MgGa2SnN4 (space group Pmm2) / DD-RSH-CAM / calculated electronic band gap: 1.84 eV
Zr3Cr8Al (space group P3m1), neutral Zr vacancy (next to 12 Cr and 4 Zr), 36-atom cell, from the pure elements / MACE-MPA-0 (machine-learned potential) / formation enthalpy: 3.61 eV
NiPtO3 (space group R-3) / SevenNet-l3i5 (machine-learned potential) (remark: not the ground state) / K0: 156 GPa
TaNbSi2P2 (space group P4mm), S substituting for P (next to 4 Nb, 4 P and 1 Ta), 1 in 16 / r2SCAN+SOC / substitution energy: -0.19 eV
Ga5Al3P5As3 (space group #1), Zn replacing Al (Zn_{Al}) (next to 1 As, 1 Ga and 2 P), 1 out of 6 / DFT-PBEsol / substitution energy: 0.76 eV
RuSi4P4 (space group #1), Sn replacing P (Sn_{P}) (site 4 of 4), 1 out of 24 / optB88-vdW (remark: doubtful: it includes the strain energy of another functional's geometry) / substitution energy: 2.84 eV
MnPtCuAl, thin (110)-oriented layer, t ≈ 11 Å, outermost Al atoms replaced with In / HISS / calculated electronic band gap: 0.00 eV
SrNi4P2, thin (001)-oriented layer, thickness: approx. 9 Å, indexing: ordered cell / DFT-PBEsol / unit cell dimension a: 10.27 angstrom / b-axis lattice constant: 10.27 angstrom / mean distance to the closest neighbouring atom: 2.328 angstrom / separation of the outermost nuclei along the surface normal: 8.053 angstrom
La6AgGa (space group C2/m), Pt substituting for Ag, 1 in 4 / OFR2 / DOS within ~0.4 eV of EF: 1.175 states/eV per atom
Co3Cu(110) (space group #123), 8.7-Å-thick slab / MS-B86bl (remark: doubtful: it includes the strain energy of another functional's geometry) / surface energy per unit area: 2.16 J/m2
Y3Ir2AgIn3 (space group #157), Zn replacing Ir (Zn_{Ir}), 1 out of 6 / DFT-PBEsol / substitution energy: 0.25 eV
IrPd3Ni4Si8 (space group #8), neutral C interstitial (C_{i}), 32-atom cell, chemical potentials of the pure elements / AM05 (remark: doubtful: it includes the strain energy of another functional's geometry) / formation enthalpy: 2.46 eV
Zr2PdSi2 (space group #127), neutral Si interstitial (Si_{i}), supercell of 40 atoms / DFT (LDA) / DOS within ~0.4 eV of EF: 0.384 states/eV per atom
MoPd2Au2 (space group P-3m1), (10-10) surface, 7.2 Å film / BLYP / DOS within ~0.2 eV of EF: 0.787 states/eV per atom
Y2Sb, thin (001)-oriented layer, t ≈ 8 Å, outermost Y atoms replaced with Er / DFT (LDA) / E_vac − EF: 2.59 eV
YbAg2Si2 (space group I4/mmm), (100) surface, 6.2 Å film / hybrid DFT (HSE06) / DOS within ~0.2 eV of EF: 0.298 states/eV per atom
Mg2Cd3S4Se (space group #44), P replacing S (P_{S}) (site 2 of 4), 1 out of 20 / DFT (r2SCAN) / calculated maximum bandgap in the neighbourhood of the Fermi energy: 1.609 eV / calculated energy gap between occupied and unoccupied states: 0.412 eV
Mg4SiGeO8 (space group #26) / DFT (r2SCAN) / ΔHf: -2.86 eV/atom
Al5Sb3Te3 (space group #6), Br replacing Te (Br_{Te}) (2-fold site), 1 out of 9 / hybrid DFT (HSE06) (remark: doubtful: it includes the strain energy of another functional's geometry) / substitution energy: 0.40 eV
NiMoO4 (space group Cmcm), (110) surface, 14.1 Å film / DFT (r2SCAN) / surface energy per unit area: 2.27 J/m2
CrSeBr (space group P3m1) / hybrid DFT (HSE06) / calculated maximum bandgap in the neighbourhood of the Fermi energy: 1.997 eV / calculated energy gap between occupied and unoccupied states: 1.997 eV / maximum local spin moment: 3.213 μB
SrTiSn3(11-20) (space group #194), 3.5-Å-thick slab / HISS / DOS within ~0.2 eV of EF: 0.673 states/eV per atom
Ti4TaN4(100) (space group #87), 13.3-Å-thick slab / GAM / DOS within ~0.2 eV of EF: 0.508 states/eV per atom
La3CSb(10-10) (space group #194), 6.0-Å-thick slab / hybrid DFT (HSE06) / DOS within ~0.2 eV of EF: 0.778 states/eV per atom